Computed values

1. RhPd3La4 [Cm]: DFT (PBEsol) v_L (polycrystal) 3.502 km/s, aggregate shear-wave velocity V_S 1.550 km/s, θ_D from elastic constants 180.6 K
2. AgPdZrMg [F-43m]: EAM (force field) v_L (polycrystal) 4.681 km/s, aggregate shear-wave velocity V_S 2.006 km/s, θ_D from elastic constants 253.9 K
3. Sn2Mg5SrO [Cm]: DFT (PBEsol) v_L (polycrystal) 3.866 km/s, aggregate shear-wave velocity V_S 1.587 km/s, θ_D from elastic constants 193.2 K
4. Ca4Cd3Ag [Im-3m]: HSE06 hybrid DFT v_L (polycrystal) 3.532 km/s, aggregate shear-wave velocity V_S 2.001 km/s, θ_D from elastic constants 217.7 K
5. Mo2Ba4S7O [C2/m]: DFT (PBEsol) v_L (polycrystal) 4.880 km/s, aggregate shear-wave velocity V_S 2.629 km/s, θ_D from elastic constants 308.0 K
6. PbSn3ZnNi2 [Cm]: DFT (PBEsol) v_L (polycrystal) 3.829 km/s, aggregate shear-wave velocity V_S 2.001 km/s, θ_D from elastic constants 246.6 K
7. Sn3Si3N8 [Pm]: MACE-MPA-0 (machine-learned potential) v_L (polycrystal) 6.560 km/s, aggregate shear-wave velocity V_S 3.291 km/s, θ_D from elastic constants 459.9 K
8. Ga2BAs2Sb [Imm2]: DFT (PBEsol) v_L (polycrystal) 5.159 km/s, aggregate shear-wave velocity V_S 3.074 km/s, θ_D from elastic constants 367.8 K
9. rock-salt potassium hydride: r2SCAN+D3(BJ) v_L (polycrystal) 4.520 km/s, aggregate shear-wave velocity V_S 2.772 km/s, θ_D from elastic constants 326.1 K
10. Li2Na2Cs4TeSe3 [Fmm2]: DFT (PBEsol) v_L (polycrystal) 2.782 km/s, aggregate shear-wave velocity V_S 1.515 km/s, θ_D from elastic constants 158.1 K
11. Ba3Hf2ZrP6 [C2/m]: DFT (PBEsol) v_L (polycrystal) 4.742 km/s, aggregate shear-wave velocity V_S 2.716 km/s, θ_D from elastic constants 313.1 K
12. InPd2RuMg3Ge2 [Amm2]: DFT (PBEsol) v_L (polycrystal) 4.717 km/s, aggregate shear-wave velocity V_S 2.373 km/s, θ_D from elastic constants 310.5 K
13. IrRuZrSc [F-43m]: PET-OMAD-S (machine-learned potential) v_L (polycrystal) 5.107 km/s, aggregate shear-wave velocity V_S 2.699 km/s, θ_D from elastic constants 352.4 K
14. SnAl3Zn4Ca2 [C222]: DFT (PBEsol) (remark: doubtful: it relaxed to a cell whose proportions differ from the given one's by over 8%) v_L (polycrystal) 5.228 km/s, aggregate shear-wave velocity V_S 3.125 km/s, θ_D from elastic constants 383.0 K
15. Pb3Zn2Pt6Sb [Pm]: DFT (PBEsol) v_L (polycrystal) 3.390 km/s, aggregate shear-wave velocity V_S 1.563 km/s, θ_D from elastic constants 194.8 K
16. MnFe5Ni4 [Pmmm]: DFT (PBEsol) (remark: doubtful) v_L (polycrystal) 6.369 km/s, aggregate shear-wave velocity V_S 3.598 km/s, θ_D from elastic constants 541.0 K
17. InAl2As3 [Cc]: DFT (PBEsol) v_L (polycrystal) 5.036 km/s, aggregate shear-wave velocity V_S 2.797 km/s, θ_D from elastic constants 319.7 K
18. Al4Ga3InN2P6 [Cm]: MACE-MPA-0 (machine-learned potential) v_L (polycrystal) 6.048 km/s, aggregate shear-wave velocity V_S 3.113 km/s, θ_D from elastic constants 387.9 K
19. Ba4O3 [P-43m]: AM05 v_L (polycrystal) 3.437 km/s, aggregate shear-wave velocity V_S 1.550 km/s, θ_D from elastic constants 166.3 K
20. Al3SbAs2 [Cmcm]: DFT (PBEsol) v_L (polycrystal) 4.929 km/s, aggregate shear-wave velocity V_S 2.491 km/s, θ_D from elastic constants 307.6 K
21. Pt4Co3W2 [C2/m]: DFT (PBEsol) v_L (polycrystal) 5.101 km/s, aggregate shear-wave velocity V_S 2.742 km/s, θ_D from elastic constants 382.8 K
22. BiAgSrBa [F-43m]: PET-OMat-S (machine-learned potential) v_L (polycrystal) 2.814 km/s, aggregate shear-wave velocity V_S 1.598 km/s, θ_D from elastic constants 160.4 K
23. Sc6Si2C [Fm-3m]: PET-MAD-S 1.6 (machine-learned potential) v_L (polycrystal) 6.905 km/s, aggregate shear-wave velocity V_S 3.879 km/s, θ_D from elastic constants 486.4 K
24. CaLa2Ag3Au3 [P-62m]: DFT (PBEsol) v_L (polycrystal) 2.976 km/s, aggregate shear-wave velocity V_S 1.231 km/s, θ_D from elastic constants 145.7 K
25. Al3GaAsPSb2 [Cm]: DFT-LDA v_L (polycrystal) 5.270 km/s, aggregate shear-wave velocity V_S 3.014 km/s, θ_D from elastic constants 343.2 K
26. quaternary Heusler SnCoFeTi: MACE-MPA-0 (machine-learned potential) v_L (polycrystal) 5.514 km/s, aggregate shear-wave velocity V_S 2.863 km/s, θ_D from elastic constants 397.5 K
27. V4Ni3CuO14 [P1]: DFT (PBEsol) (remark: doubtful) v_L (polycrystal) 5.936 km/s, aggregate shear-wave velocity V_S 2.828 km/s, θ_D from elastic constants 404.0 K
28. vacancy-ordered double perovskite rubidium hexachlorotitanate(IV) [Fm-3m]: r2SCAN meta-GGA v_L (polycrystal) 3.048 km/s, aggregate shear-wave velocity V_S 1.710 km/s, θ_D from elastic constants 187.5 K
29. In8N4P2SbAs [P1]: PET-MAD-S 1.6 (machine-learned potential) v_L (polycrystal) 4.457 km/s, aggregate shear-wave velocity V_S 2.220 km/s, θ_D from elastic constants 266.9 K
30. LiLuNiGe [F-43m]: PET-OMat-S (machine-learned potential) v_L (polycrystal) 4.350 km/s, aggregate shear-wave velocity V_S 2.485 km/s, θ_D from elastic constants 334.1 K
31. VCsSSe2 [P-1]: DFT (PBEsol) v_L (polycrystal) 2.600 km/s, aggregate shear-wave velocity V_S 1.437 km/s, θ_D from elastic constants 157.0 K
32. AlIrTcTa [F-43m]: PET-OMat-S (machine-learned potential) v_L (polycrystal) 5.461 km/s, aggregate shear-wave velocity V_S 3.012 km/s, θ_D from elastic constants 404.3 K